orthorhombic AuPd<sub>2</sub>As<sub>6</sub> [Pca2<sub>1</sub>, orthorhombic]; r2SCAN; volume per atom: 18.9 Å3/atom
triclinic GdSb<sub>17</sub>As<sub>6</sub>TeS<sub>35</sub> [P1, triclinic]; r²SCAN+rVV10; theoretical density: 4.42 g/cc; energy relative to the most stable decomposition products: 28 meV per atom; cohesive energy of the solid: 3.34 eV atom⁻¹